According to GGA-PBEsol, InCu4La (No. 216) (-2% (001) biaxial strain) has a lowest optical phonon at the zone centre (negative if imaginary) of 102.8 cm⁻¹. According to GGA-PBEsol, ordered Si0.5Ge0.375Sn0.125 (No. 8) (-2% (001) biaxial strain) has a density of states within about 0.2 eV of the Fermi level of 0.056 states/eV per atom, an energy relative to the unstrained cell of 7.524 meV/atom and a mean in-plane stress, positive in tension of -2.627 GPa. At the PET-OMat-S (machine-learned potential) level, Al2GaAs2P (No. 8) shows a bulk modulus of 69 GPa. According to vdW-DF-cx, AlCuNiTi (No. 216) (at p = 8 GPa) has a volume of 12 Å³ per atom. According to HISS+SOC, Ti3Mn3IrRh2Sn3 (Imm2) (remark: doubtful) has a mean electron mass of 2.31 electron masses. At the GGA-PBEsol level, HgMg2O3 (No. 129) shows a density of states within about 0.4 eV of the Fermi level of 0.071 states/eV per atom. At the TASK level, Ge3Sn2SeTe4 (No. 107) (remark: doubtful: the gap is so narrow that the bands may be inverted) shows a mean electron mass of 0.34 electron masses. According to rVV10, DyGeTe3 (No. 162) (remark: doubtful) has a density of states within about 0.2 eV of the Fermi level of 1.293 states/eV per atom. At the MACE-MPA-0+D3(BJ) (machine-learned potential) level, K2RbOCl (No. 127) shows an elastic constant C44 of 10.67 GPa, a Poisson's ratio (Hill average) of 0.281, a longitudinal speed of sound in a polycrystal of 4.020 km/s, a transverse speed of sound in a polycrystal of 2.217 km/s and an elastic Debye temperature of 242.9 K. At the GGA-PBEsol level, Cs2Te5 (No. 12) shows a volume of 40 Å³ per atom. At the r2SCAN meta-GGA level, AlCuAg (No. 164) (lattice fixed to that of PtCuAl) shows a density of states within about 0.2 eV of the Fermi level of 0.205 states/eV per atom, a Drude plasma energy (mean over directions) of 8.043 eV, a Drude plasma energy (in the basal plane) of 8.382 eV, a Drude plasma energy (along c) of 7.316 eV, a resistivity times mean free path, ρλ (mean over directions) of 9.883 10⁻¹⁶ Ω m² and a resistivity times mean free path, ρλ (in the basal plane) of 9.114 10⁻¹⁶ Ω m². At the WC level, TaTiO4 (No. 109) shows a calculated band gap of 0.0 eV. According to DFT-LDA, InZnZr4N2 (No. 187) has an energy of formation of -1.3 eV per atom. At the CAM-B3LYP+SOC level, Sb2O5 (No. 43) (-2% (001) biaxial strain) shows a calculated band gap of 5.9 eV. As measured, Sb2O5 (phase not stated) has a band gap of 3.0 eV (anodic passive film on the metal). According to HSE06 hybrid DFT, cubic Laves phase Co2Zr (-1.6% axial strain in the [001] direction) has a density of states within about 0.2 eV of the Fermi level of 0.869 states/eV per atom. According to PBEsol+SOC, NiCo (No. 166) has a calculated band gap of 0.0 eV.